We ran r2SCAN on orthorhombic RuLa3Ca2 in #71 and found that its bulk modulus is 21 GPa.
We ran r²SCAN+U on rhombohedral W3MnK2O12 in #166 and found that its sizes of spin moments (with spin-orbit coupling, Mn) is 2.52 μB and its net spin moment (with spin-orbit coupling) is 3.00 μB per formula unit.
We ran r2SCAN on SrY3Ru in P63/mmc and found that its field gradient Vzz (Ru) is -9.97 ×10²¹ V/m², its field gradient's asymmetry (Ru) is 0.00, its quadrupole coupling size (Ru) is 111 MHz and its highest NQR line (Ru) is 33.3 MHz.
When orthorhombic PdNi3Zr4 in #25 is calculated with r2SCAN, the mean Bader charge (Zr) is 1.49 e, the mean Bader charge (Ni) is -1.44 e and the mean Bader charge (Pd) is -1.66 e.
We ran r²SCAN+U on monoclinic NpCs3Cl6 in #12 and found that its energy above hull is 27 meV/atom and its density is 3.48 g/cm³.
We ran r²SCAN+rVV10 on Ruddlesden–Popper SnCs2I4 and found that its formation energy is -1.25 eV/atom.
We ran r2SCAN on RuCu2Zn5 in I4/mmm and found that its shear modulus is 56.0 GPa, its Young's modulus is 149 GPa, its Poisson ratio is 0.33, its density is 8.91 g/cm³, its hydrostatic bulk modulus is 146 GPa and its universal anisotropy index is 2.6.
We ran r2SCAN on orthorhombic Ru3VY2 in #65 and found that its electrons per atom (filled shells, Y 4d) is 2.1, its band centre from the Fermi level (filled shells, Y 4d) is -2.27 eV, its electrons per atom (filled shells, V 3d) is 3.7, its band centre from the Fermi level (filled shells, V 3d) is -2.41 eV, its electrons per atom (filled shells, Ru 4d) is 7.4 and its band centre from the Fermi level (filled shells, Ru 4d) is -2.21 eV.